Q: What does PBEsol give for LiLuPtSn in F-43m?
A: The K0 is 110 GPa.

Q: What does r2SCAN give for wurtzite AlN in P63mc (remark: doubtful)?
A: The phonon thermal conductivity κph in the plane normal to c at 300 K is 336.3 W/m·K.
Experimentally, AlN (P63mc) has a thermal conductivity of 180 W/(m K) (ceramic, sintered).

Task: estimate the PBEsol+D3 result for Sn4SiGe3 in Cm (-0.5% uniaxial strain along [001]).
Answer: computed Eg 0.00 eV

Task: estimate the DD-r2SCANH result for Cd4HgSSe4 in R3m (ε_biax = +1.6% in the (0001) plane).
Answer: computed Eg 1.12 eV

Task: estimate the HSE06 result for In2GaTe2Se in P-3m1 (ε_biax = +3% in the (11-20) plane).
Answer: average volume per atom 27.6 Å³ per atom

Task: estimate the PBEsol result for Sr4Te3 in R-3m.
Answer: E_form -1.45 eV/atom

Task: estimate the r2SCAN result for Mg3CuGa2Al3 in P-62m (remark: doubtful: two programs disagree under PBEsol).
Answer: length of lattice vector c 3.929 Å

Q: What does r2SCAN+rVV10 give for Pb2GeSSe5 in P3m1?
A: The volumetric mass density is 7.081 g cm⁻³, the mean distance to the closest neighbouring atom is 2.773 Å, the lattice constant a is 3.945 Å, the length of lattice vector c is 15.90 Å and the Pb-site bond length averaged over the 6 nearest neighbours is 2.855 Å.

Q: What does MACE-MPA-0 (machine-learned potential) give for CsKCdO2 in C2/m?
A: The VRH shear modulus G is 8.61 GPa, the modulus of elasticity (Hill average) is 23.06 GPa, the Poisson's ratio (Hill) is 0.339, the vL (polycrystal) is 2.880 km/s, the aggregate shear-wave velocity VS is 1.423 km/s and the Debye temperature ΘD from the average sound velocity is 163.3 K.

Q: What does HSE06+D3(BJ) give for 1T-vanadium(IV) sulfide (under +1.12% shear between [11-20] and [0001])?
A: The max. atomic spin moment ms is 1.138 μB, the strain energy Es is 0.205 meV/atom and the shearing stress (τ) is 0.354 GPa.

Task: estimate the PBEsol result for BaAl2Sn3 in P6/mmm (remark: doubtful: it relaxed to a cell whose proportions differ from the given one's by over 8%).
Answer: average volume per atom 27.4 Å³ per atom

Task: estimate the PBEsol result for KIn2 in Imma.
Answer: K0 24 GPa

Task: estimate the r2SCAN result for Pb2Sb2O4BrCl in Amm2 (-1.6% axial strain in the [001] direction) (remark: without LO-TO splitting).
Answer: maximum zone-center phonon frequency (no LO-TO splitting) 568 cm⁻¹

Task: estimate the HSE06 result for MgZn4SSe4 in I-4m2 (+2% uniaxial strain along [001], other dimensions held).
Answer: computed Eg (direct) 2.571 eV, strain energy Es 2.428 meV/atom and σ (uniaxial, tension positive) 1.671 GPa

Q: What does LDA give for TaNi2Pb in Fm-3m?
A: The average volume per atom is 14.5 Å³ per atom.

Q: What does PBEsol give for TaIrCoAl in R3m?
A: The lattice constant a is 4.301 Å, the length of lattice vector c is 10.52 Å, the volumetric mass density is 13.56 g cm⁻³ and the mean distance to the closest neighbouring atom is 2.630 Å.

Task: estimate the r2SCAN+D3(BJ) result for NbSnSSe3 in P3m1.
Answer: DOS near EF (about ±0.2 eV) 0.624 states/eV per atom

Q: What does r2SCAN give for tetragonal Mn3Ga (-2% axial strain in the [001] direction)?
A: The mean strain normal to the load axis is 0.611 %.

Q: What does HSE06 give for SrCaCd2 in Fm-3m?
A: The average volume per atom is 31.4 Å³ per atom.

Q: What does PET-MAD-S 1.6+D3(BJ) (machine-learned potential) give for SrC2 in C2/m?
A: The lowest q = 0 optical phonon frequency ν_opt (minus sign if imaginary) is 73.85 cm⁻¹.

Task: estimate the PBEsol result for Sc4AlIn3O12 in P-1.
Answer: direction-averaged optical dielectric constant 4.848 and n_avg (long-wavelength limit, mean over directions) 2.202

Q: What does r2SCAN give for Pb2GeSiS8 in C2/m?
A: The volumetric mass density is 4.822 g cm⁻³, the mean distance to the closest neighbouring atom is 2.363 Å, the lattice constant a is 12.46 Å, the b-axis lattice constant is 7.351 Å, the length of lattice vector c is 5.817 Å and the β angle of the conventional unit cell is 93.95 deg.

Task: estimate the HSE06 result for In2Al4AsPSb4 in Cm.
Answer: average volume per atom 28.5 Å³ per atom

Task: estimate the PBEsol result for WTaPd4 in P4/mmm.
Answer: E_form -0.22 eV/atom

Task: estimate the PBEsol result for chalcopyrite magnesium silicon arsenide (under 2 GPa).
Answer: average volume per atom 22.7 Å³ per atom

Q: What does PBEsol give for CsGaS2 in C2 (remark: without LO-TO splitting)?
A: The maximum zone-center phonon frequency (no LO-TO splitting) is 390 cm⁻¹.

Task: estimate the HSE12s result for Mg2ZnCdIn2 in P-4m2.
Answer: average volume per atom 24.0 Å³ per atom

Q: What does HSE06+D3(BJ) give for Zr3PtSe8 in P-3m1 (under 6 GPa)?
A: The computed Eg is 0.00 eV.

Q: What does optB88-vdW give for ScInSSe in R3m (remark: doubtful: the gap is so narrow that the bands may be inverted)?
A: The reciprocal of the direction-averaged inverse hole effective mass is 0.289 m_0.

Task: estimate the SG4 result for LaAl3 in Pm-3m.
Answer: average volume per atom 21.3 Å³ per atom

Q: What does r2SCAN give for Pd4InGaAl4 in C2/m (at 6 GPa)?
A: The average volume per atom is 16.0 Å³ per atom.

Q: What does PBEsol give for RhPdO2 in R-3m?
A: The average volume per atom is 11.8 Å³ per atom.